InGaZnO₄ (amorphous, quench rate = 3 K/ps), O atom (bonded to 1 In, 1 Ga and 2 Zn; 3.75 Å from the defect) at an O vacancy (charge +2; the missing O was bonded to 3 Ga; nearest metals Ga at 1.7 Å, Ga at 2.1 Å, Ga at 2.7 Å, Ga at 2.7 Å and In at 3.3 Å) | r²SCAN (remark: not checked against measurements; a learned potential made the glass; includes a lasting rearrangement of the glass; without the cell's charged background, about 0.2 eV higher per unit of positive charge; with the core hole its sign may differ) | initial-state ΔBE(O 1s) vs. the O mean in the defect-free film: 0.28 eV | O 1s BE shift (initial state only, same atom, defective minus pristine): 0.02 eV
monoclinic HfO2 (P21/c), Lu on Hf's site, net spin 2 μB at charge +1 and 1 μB at charge 0 | DD-r2SCAN (remark: the same atoms are lower as another defect; the host also self-traps holes; from an extrapolated curve; such barriers missed their lab check, and real ones can be far lower) | height of the crossing point above the initial-state minimum in the configuration coordinate diagram, hole capture at q = 0: 0.02 eV | hole capture barrier from Marcus theory (initial charge state 0): 0.03 eV
macedonite (PbTiO₃), substitutional Cu on the Ti site (CuTi) | HSE (remark: this method missed its lab check on levels) | emission FWHM at 300 K for hole capture in charge state -3: 0.68 eV
diamond cubic Si (Fd-3m), Se on Si's site next to a vacancy of Si, charge 0, spin 1, about C3v symmetry, nucleus: Si with 4 Si at 2.35 to 2.37 Å, 2.37 Å from the atom with the most spin, mean of 6 alike | PBEsol on HSE06 geometries (remark: the ground state is unsure) | atomic spin population (Voronoi partitioning): 0.048 electrons
Rh(111) with Ti in a quarter of its top layer | GGA-PBEsol (remark: the added element's arrangement is assumed) | Rh d-band center relative to EF, topmost layer: -1.82 eV | Ti d-band center relative to EF, topmost layer: 0.67 eV
a shorted capacitor of wurtzite AlN (0001) between SrO-ended SrRuO3(001) electrodes, 8 cation planes thick, cubic perovskite SrRuO3 strained to fit the film, abrupt single-domain model | HSE06 band edges on the r2SCAN+rVV10 line-up (remark: this method missed its lab check; an electrode reconstructed; carriers spilled into the film in r2SCAN+rVV10, so barriers and fields reflect a pinned band edge, not the interface) | electron injection barrier at the electrode from which the polarization points away: 5.16 eV | EC − EF at the interface that the polarisation points towards: 0.19 eV | depth of the valence-band maximum below the electrode Fermi level (P away from the interface): 0.31 eV | depth of the valence-band maximum below the electrode Fermi level (P toward the interface): 5.28 eV
Mo(CO)₂(ads) → Mo(CO)(ads) + CO(ads) on N-covered Mo(321), initial N coverage 10.8 atoms nm⁻², 1.11 nm² cell | rev-vdW-DF2 (remark: this method missed its lab check on clean surfaces' barriers; the surface itself rearranges; the layer rearranges into a lower form than its reference; the layer has a lower arrangement that the search missed; the layer rearranges into a higher form than its reference, and a lower one may exist; the search may have missed a lower arrangement of the layer; only an estimate, as no saddle converged) | reverse Ea relative to isolated adsorbed products: 1.26 eV
3C-carborundum, Mn replacing C, relaxation time approximation at 300 K, 1 × 10²⁰ defects per cm³ in the +2 charge state, 3 unpaired spins each, manganese displaced to an interstitial-like position next to its vacated site, excluding scattering by free carriers | r2SCAN + T-matrix and Boltzmann transport (remark: this method missed its lab check on dopants that give free carriers; the defect's scattering is probably a little low; leaves out scattering by the defect's spin or reorientation; may not be converged in the phonon mesh) | frequency up to which the spectral thermal conductivity integrates to 50% of κ_lat: 1.9 THz | MFP at the 50% point of the phonon thermal conductivity accumulation function: 4000 nm